Calculated properties

Within DFT (PBEsol), InYN₂ (P3̄m1, trigonal) is found to have a density of 7.161 g/cm³, a ⟨dNN⟩ of 2.372 Å, a cell length a of 3.381 Å, a cell length c of 16.29 Å and a mean distance d_avg of the 6 nearest atoms from the In site of 2.359 Å. Within DFT (PBEsol), NaLiBr2 (P4/mmm) is found to have a density of 3.391 g/cm³, a ⟨dNN⟩ of 2.852 Å, a cell length a of 4.036 Å, a cell length c of 5.705 Å and a mean distance d_avg of the 6 nearest atoms from the Br site of 2.853 Å.